Calculated properties

With LAK on r²SCAN geometries, we obtain for an O atom (bonded to 2 In and 1 Ga; 3.82 Å from the defect) at an O vacancy holding one H (charge +1; as H on metal; the missing O was bonded to 3 In; nearest metals In at 2.0 Å, In at 2.1 Å, In at 2.3 Å, Zn at 3.1 Å and In at 3.1 Å) in InGaZnO$_{4}$ in the amorphous phase (remark: such values missed their lab check; a learned potential made the glass) a C_Q(¹⁷O) of 4.83 MHz.